Calculated properties

Formula	Symmetry	System	Functional	Result
AgSe	I4/m	-2.4% strain applied along the [001] axis	r2SCAN	density of states within about 0.2 eV of the Fermi energy 0.329 states/eV per atom; strain energy 5.562 meV/atom; uniaxial stress σ (positive in tension) -3.111 GPa
V₂Pt₃	Immm	biaxially strained by -1.5% in the (100) plane	MACE-MPA-0 (machine-learned potential)	strain energy 9.354 meV/atom; avg. in-plane stress (+ = tension) -6.890 GPa
K₂PdSe₂	Cmc2₁	-	HISS	computed lowest direct bandgap 2.846 eV
VTaNbN₃	P3m1	at a pressure of 12 GPa	r2SCAN	volume 9.7 Å³/atom
C₂₀H₁₈F₂N₂O₄	P1̄	at a pressure of 1 GPa	HISS	computed bandgap energy 2.44 eV
Sr₄Co₅Pd₃Sn₂Ge₆	Fmm2	-	PBEsol	density of states within about 0.4 eV of the Fermi energy 0.742 states/eV per atom; electron spin polarization in an energy window around EF -3.45 %; largest single-site spin moment (m_max) 0.809 μ_B
Hf₃Zr₂WN₆	P3m1	-	r2SCAN	density 11.89 g/cc; average distance from each atom to its closest neighbor 2.225 angstrom; a 3.101 angstrom; lattice parameter c 16.54 angstrom; average W-site bond length (6 nearest neighbors) 2.193 angstrom
BaAg₂GeSe₂Te₂	Fmm2	-	PBEsol	ΔHf -0.57 eV atom⁻¹
ordered Cd₀.₈₇₅Zn₀.₁₂₅S₀.₇₅Se₀.₂₅	P3m1	-	TPSS	me* 0.13 mₑ
Ni₃AuSn₂Sb	Cm	biaxially strained by +3% in the (001) plane	AM05	computed bandgap energy 0.00 eV
In₅Bi₃S₃	Pmm2	-	PBEsol	ΔHf -0.14 eV atom⁻¹
AuIn	P21/m	-	HISS	volume 21.0 Å³/atom